Computed values

compound	case	theory	remark	result
amorphous In-Ga-Zn-O (In:Ga:Zn = 1:4:1)	O atom (bonded to 1 In and 2 Ga; 3.28 Å from the defect) at an O vacancy (charge 0; the missing O was bonded to 2 Ga and 1 Zn; nearest metals Ga at 1.6 Å, Zn at 1.7 Å, Ga at 2.2 Å, Ga at 2.6 Å and In at 3.3 Å)	LAK on r2SCAN geometries	such values missed their lab check; a learned potential made the glass	¹⁷O NMR quadrupolar coupling parameter C_Q 4.05 MHz
amorphous In-Ga-Zn-O (In:Ga:Zn = 2:3:1)	O atom (bonded to 3 Ga; to 2 Ga and 1 Zn without the defect; 3.19 Å from the defect) at an O vacancy holding two H (charge +2; as one H on metal and a hydroxyl; the missing O was bonded to 1 In and 2 Ga; nearest metals Ga at 1.9 Å, In at 1.9 Å, Ga at 3.1 Å, Ga at 3.2 Å and Ga at 3.6 Å)	r2SCAN	such values missed their lab check; a learned potential made the glass; includes a lasting rearrangement of the glass; the sign means little, as η is near 1	¹⁷O NMR quadrupolar coupling parameter C_Q 3.90 MHz; η (EFG) 0.93
amorphous In-Ga-Zn-O (In:Ga:Zn = 1:2:1)	O atom (bonded to 1 In, 2 Ga and 1 Zn; 2.67 Å from the defect) at an O vacancy holding one H (charge -1; as H on metal; the missing O was bonded to 1 In and 2 Ga; nearest metals Ga at 1.7 Å, Ga at 2.1 Å, Ga at 2.5 Å, In at 3.2 Å and In at 3.4 Å)	HSE06 on r2SCAN geometries	such values missed their lab check; a learned potential made the glass; metals trap two of the electrons, and in HSE06 such forms are almost never as stable as charge +1; includes a lasting rearrangement of the glass	¹⁷O NMR quadrupolar coupling parameter C_Q 1.76 MHz
amorphous gallium-zinc oxide (2:1 Ga:Zn)	O atom (bonded to 2 Ga and 1 Zn; 3.30 Å from the defect) at an O vacancy (charge 0; the missing O was bonded to 2 Ga and 2 Zn; nearest metals Zn at 2.1 Å, Ga at 2.2 Å, Ga at 2.2 Å, Zn at 2.3 Å and Ga at 3.5 Å)	r2SCAN	such values missed their lab check; a learned potential made the glass	¹⁷O NMR quadrupolar coupling parameter C_Q 4.68 MHz; η (EFG) 0.21
amorphous indium-gallium oxide (2:1 In:Ga)	O atom (bonded to 3 Ga; 3.73 Å from the defect) at interstitial H (charge +1; as a hydroxyl; nearest metals Ga at 2.4 Å, In at 2.6 Å, Ga at 2.7 Å, In at 2.7 Å and Ga at 2.8 Å)	r2SCAN	such values missed their lab check; a learned potential made the glass	¹⁷O NMR quadrupolar coupling parameter C_Q 5.68 MHz; η (EFG) 0.11
amorphous indium-zinc oxide (1:1 In:Zn)	O atom (bonded to 2 In and 2 Zn; 3.89 Å from the defect) at interstitial H (charge -1; as a hydroxyl; nearest metals Zn at 2.6 Å, Zn at 2.6 Å, In at 2.7 Å, In at 2.7 Å and Zn at 3.0 Å)	r2SCAN	such values missed their lab check; a learned potential made the glass; it may ionize in a larger cell; metals trap two of the electrons, and in HSE06 such forms are almost never as stable as charge +1; includes a lasting rearrangement of the glass; the sign means little, as η is near 1	¹⁷O NMR quadrupolar coupling parameter C_Q 2.44 MHz; η (EFG) 0.97
amorphous gallium-zinc oxide (1:1 Ga:Zn)	O atom (bonded to 2 Ga and 1 Zn; to 1 Ga and 2 Zn without the defect; 1.81 Å from the defect) at an O vacancy with one H 2.8 Å away (charge -1; as H on metal; the missing O was bonded to 2 Ga and 1 Zn; the metals nearest to the vacant site are Ga at 1.5 Å, Zn at 1.9 Å, Ga at 2.1 Å, Zn at 3.3 Å and Ga at 3.4 Å)	HSE06 on r2SCAN geometries	such values missed their lab check; a learned potential made the glass; metals trap two of the electrons	¹⁷O NMR quadrupolar coupling parameter C_Q 4.69 MHz
amorphous indium-gallium oxide (1:2 In:Ga)	O atom (neighbours Ga at 1.88 Å (which has 4 O), Ga at 1.96 Å (6 O), Ga at 2.12 Å (4 O), In at 2.24 Å (6 O); 2.52 Å from the defect) at an O vacancy holding two H (charge 0; as two H on metals; the missing O was bonded to 3 Ga; nearest metals Ga at 1.9 Å, Ga at 2.3 Å, Ga at 2.4 Å, Ga at 2.9 Å and Ga at 3.0 Å)	HSE06 on r2SCAN geometries	such values missed their lab check; a learned potential made the glass; the sign means little, as η is near 1	¹⁷O NMR quadrupolar coupling parameter C_Q -2.51 MHz; η (EFG) 0.89